Crystal & Space group & Method & Remark & Mixing enthalpy with respect to C2/m GeAs and C2/m SnAs [meV per atom] \\
\hline
SnGe2As3 & Cm & HSE06+D3(BJ) & doubtful: it includes the strain energy of another functional's geometry & 15.46 \\